monoclinic AuPS₂ in Pm, #6; r²SCAN+rVV10; atomic volume: 22 Å3/atom
Y₀.₅La₀.₅AgSb₂ in P4/nmm, #129, random mixed crystal; r²SCAN+rVV10; atomic volume: 25 Å3/atom
Mg2Si0.257Sn0.743 in Fm-3m, random alloy; r2SCAN meta-GGA; atomic volume: 25 Å3/atom
In₀.₉Y₀.₁TaO₄ in P2/c, #13, random mixed crystal; r2SCAN meta-GGA; atomic volume: 12 Å3/atom
LuCr₀.₇₅V₀.₂₅O₃ in Pnma, #62, random mixed crystal; r²SCAN+U; atomic volume: 11 Å3/atom
Pb0.233La0.767S in Fm-3m, random alloy; r²SCAN+rVV10; atomic volume: 26 Å3/atom
hexagonal Co₅YSi₃ in P6₃/m, #176; r2SCAN meta-GGA; atomic volume: 13 Å3/atom
trigonal Y₂P in P3̄m1, #164; r²SCAN+rVV10; atomic volume: 28 Å3/atom